Calculated properties

| Compound | Space group | Case | Functional | Result |
|---|---|---|---|---|
| lanthanum scandium ruthenium oxide LaSc2RuO6 | #146 | +6.75% [0001]/[1-100] shear strain | HSE06+D3(BJ)-ATM | magnetic moment 0.1 μB per atom |
| GeSO3 | #11 | - | DFT-PBEsol | avg. NN distance at the Ge site (9 neighbors) 2.772 Å |